1. PbSnZr2O6 (space group #123): revPBE heat of formation -2.4 eV/atom
2. LuFeCo4Al7 (space group #44): PBE heat of formation -0.5 eV/atom
3. ThSbSe (space group P4/nmm): optB88-vdW (remark: doubtful: it includes the strain energy of another functional's geometry) heat of formation -1.3 eV/atom
4. Tl2VCS (space group P-6m2): SevenNet-0 (machine-learned potential) heat of formation 0.3 eV/atom
5. YIn2GaO6 (space group P-6m2): PBE heat of formation -2.0 eV/atom
6. NaPt3Al (space group #191): PBE heat of formation -0.6 eV/atom
7. C15 CaNi2 (space group Fd-3m): PBE (remark: doubtful: it includes the strain energy of another functional's geometry) heat of formation -0.2 eV/atom
8. Sc2BiAlO6 (space group R3): LAK (remark: doubtful: it includes the strain energy of another functional's geometry) heat of formation -3.0 eV/atom
9. HfTaWN3 (space group #44): PBE (remark: doubtful: it includes the strain energy of another functional's geometry) heat of formation -0.8 eV/atom
10. NaCl-type tin(II) selenide: rev-vdW-DF2 heat of formation -0.5 eV/atom [experiment: SnSe (Pnma): formation enthalpy = -88.7 kJ/mol (298.15 K)]
11. Rb5PF2 (space group #123): PBE (remark: doubtful: it includes the strain energy of another functional's geometry) heat of formation -1.3 eV/atom
12. Co3PdMn2 (space group #156): PBEsol heat of formation 0.1 eV/atom
13. In3GaSe4 (space group #156): MACE-MPA-0+D3(BJ) (machine-learned potential) heat of formation -0.5 eV/atom
14. ScGa2Al3N6 (space group #8): PET-OMat-S (machine-learned potential) heat of formation -1.1 eV/atom
15. MgCd2Mn3Te6 (space group #123): MACE-MPA-0 (machine-learned potential) heat of formation -0.3 eV/atom
16. NaBiSeTe (space group #160): PBEsol heat of formation -0.6 eV/atom
17. RhCu3 (space group R-3m): r2SCAN (remark: doubtful: it includes the strain energy of another functional's geometry) heat of formation 0.0 eV/atom
18. GeBiSbTe4, two-dimensional (2D) nanosheet: PBEsol heat of formation -0.1 eV/atom
19. VW2CN2 (space group #8): PBEsol heat of formation -0.7 eV/atom
20. Ag4In (space group #187): PBE+D3 (remark: doubtful: it includes the strain energy of another functional's geometry) heat of formation 0.0 eV/atom
21. AlIn3N4 (space group #25): PBE+D3(BJ) heat of formation 0.1 eV/atom
22. ScHfRu2 (space group P4/mmm): PBE heat of formation -0.7 eV/atom
23. In7P5As2 (space group #5), C2-type order, 48% pairs of dissimilar atoms: r2SCAN heat of formation -0.4 eV/atom
24. TaMo3S7Te (space group #8): SevenNet-l3i5 (machine-learned potential) (remark: doubtful: it includes the strain energy of another functional's geometry) heat of formation -0.8 eV/atom
25. TaTi2Co8Ni (space group #25): PBE heat of formation -0.3 eV/atom
26. potassium diiodoargentate (space group #164): PBEsol heat of formation -0.9 eV/atom
27. SnGeSSe (space group #160): LDA heat of formation -0.3 eV/atom
28. FeHf2NbO8 (space group #35): WC (remark: doubtful: it includes the strain energy of another functional's geometry) heat of formation -2.8 eV/atom
29. β-germanium monotelluride: SevenNet-l3i5 (machine-learned potential) heat of formation -0.1 eV/atom [experiment: GeTe (R3m): formation enthalpy = -7.8 kcal/mol (298 K)]
30. Zr6FeTe2 (space group #189): rSCAN (remark: doubtful: it includes the strain energy of another functional's geometry) heat of formation -0.5 eV/atom
31. Sr2SnTiO6 (space group #123): rSCAN (remark: doubtful: it includes the strain energy of another functional's geometry) heat of formation -3.0 eV/atom
32. lithium indium sulfide (space group #156): PBEsol heat of formation -0.9 eV/atom